Simulation summary

When the (10-10) surface of hexagonal Hf<sub>5</sub>BSb<sub>3</sub> in P6<sub>3</sub>/mcm is calculated with r2SCAN meta-GGA, the surface energy per unit area is 1.14 J/m2.
We ran r2SCAN+rVV10 on the (0001) surface of rhombohedral Ba<sub>2</sub>PI in R-3m (remark: may be polar) and found that its surface energy per unit area is 0.85 J/m2.